First-principles data

Formula  Space group  System  Functional  Remark  Result  measured
CoMo2Si2  C2/m  -  PET-OMat-S (machine-learned potential)  -  G_H 83.49 GPa; E_VRH 222.3 GPa; Poisson's ratio (Voigt–Reuss–Hill average) 0.331; polycrystalline longitudinal sound velocity 6.590 km/s; polycrystalline transverse sound velocity 3.310 km/s; elastic-constant Debye temperature T_D 465.6 K  -
Cr2U  Imma, orthorhombic  -  SevenNet-0 (machine-learned potential)  without LO-TO splitting  highest-frequency Γ mode without LO–TO splitting 367 cm^-1  -
Pd4Sr2As3  I-4m2, tetragonal  (001) plane strained biaxially by -0.5%  DFT (PBEsol)  -  average volume per atom 20.2 Å^3/atom  -
Lu2AsTe  P6_3/mmc, hexagonal  -  r2SCAN meta-GGA  -  average volume per atom 25.0 Å^3/atom  -
Ga3AlAg4Se8  C2, monoclinic  -  HSE06 hybrid DFT  -  calculated minimum direct band gap 1.616 eV; m_h* (harmonic average over directions) 0.353 m₀  -
beta-V2Zn2O7  -  (001) plane strained biaxially by -4.5%  DFT (PBEsol)  doubtful: it relaxed to a cell whose proportions differ from the given one's by over 8%  effective mass of electrons 1.28 m₀  -
Co4CaSrC4  I422, tetragonal  lattice parameters set to SrCaCo4N4 values  r2SCAN meta-GGA  -  density of states within about 0.2 eV of the Fermi energy 0.489 states/eV per atom  -
In2O3  C2/m  at 5 GPa  PBEsol+D3(BJ)  -  effective mass of electrons 0.13 m₀  In2O3 (Ia-3) at ambient pressure: electron mass = 0.3 m_e (crystalline)
Zn4Pt5Fe  P4/mmm, tetragonal  -  rVV10  -  average volume per atom 14.8 Å^3/atom  -
orthorhombic PbO  -  P = 1 GPa  r²SCAN+rVV10  -  longest Pb–neighbour distance in the first coordination sphere 2.465 angstrom; volume strain ε_V -3.299 %  -
C4H10N4Se2  P2_1/c, monoclinic  -  DFT-LDA  -  calculated band-gap energy 2.42 eV  -
CaZn  Pm-3m  -  optB88-vdW  -  calculated band-gap energy 0.00 eV  -
V2CaO6  C2/m, monoclinic  -  DFT-LDA  -  m_h* (harmonic average over directions) 2.986 m₀  -
Ti2HfC  P63/mmc  -  r2SCAN meta-GGA  -  B_0 139 GPa  -
NiRb2Cl5  I4mm, tetragonal  -  HSE06 hybrid DFT  -  calculated band-gap energy 1.75 eV  -
Ag5Li3  P4/mmm  at 3 GPa  WC  -  average volume per atom 16.1 Å^3/atom  -